Computed values

Within HSE06 hybrid DFT, monoclinic Lu2C2N4O (space group C2/c) is found to have a calculated E_gap of 4.89 eV. monoclinic HfTa2Pt2S10 (space group C2/m) (at 1.5 GPa) was studied in rev-vdW-DF2, where its N(E) within ~0.4 eV of EF equals 0.288 states/eV per atom. Within PBEsol+D3(BJ), trigonal Sr2TeI2 (space group P-3m1) is found to have a calculated E_gap of 2.70 eV. Within DFT-LDA, Fe2Al3 (space group P-3m1) (remark: not the ground state; doubtful) is found to have a second-order elastic constant C44 of 65.62 GPa, a magnetocrystalline anisotropy energy (positive for an easy axis) of 0.112 meV/atom, a magnetocrystalline anisotropy constant K (K > 0 for an easy axis) of 1.338 MJ/m³, an orbital moment of the most magnetic element of 0.055 μ_B, a Voigt-Reuss-Hill Poisson ratio ν_VRH of 0.228 and a polycrystalline longitudinal sound velocity of 5.905 km s⁻¹. Cu3Au-type PtCu3 (uniaxial [110] strain of +3%) was studied in MACE-MPA-0 (machine-learned potential), where its average volume per atom equals 13.1 Å³ per atom. monoclinic Ca2Ag2Ni7Au (space group Pm) was studied in r2SCAN meta-GGA, where its D_calc equals 8.609 g cm⁻³, its average distance from each atom to its closest neighbor equals 2.563 Å, its cell parameter a equals 5.040 Å, its b equals 4.929 Å, its cell length c equals 7.018 Å and its lattice parameter β (conventional cell) equals 91.03 °. Within MACE-MPA-0 (machine-learned potential), monoclinic GaAl4BP6 (space group Cm) is found to have a lowest q = 0 optical phonon frequency ν_opt (minus sign if imaginary) of 83.99 cm⁻¹. K3LuH2F4 (space group C2/m) (on the lattice of K3ScH2F4) was studied in TM, where its calculated smallest direct gap equals 4.405 eV.